Amm2 BaTiO3(010) on P42/mnm SnO2(110), fit 2 by r2SCAN+rVV10 -> work per unit area to separate the interface into two free surfaces 1.69 J m-2, shortest nearest-neighbour distance across the interface 2.02 Å, dipole-induced potential shift at the interface -1.53 eV
C49 ZrSi2(010) on cubic MgAu(110), coincidence cell 4 by r2SCAN+rVV10 -> shortest nearest-neighbour distance across the interface 2.54 Å